According to PBEsol on HSE06 geometries, a defect pair of sulfur substituting for oxygen and a copper interstitial defect (S_O–Cu_i) in low quartz (SiO2) (charge 0, spin 1/2, about C1 symmetry, nucleus: Cu with 2 O at 2.15 to 2.22 Å, 1 S at 2.22 Å and 1 Si at 2.26 Å, part of the defect and with the most spin) (remark: not checked against measurements; this charge is never the stable one) has a C_Q(⁶³Cu) of -16.1 MHz.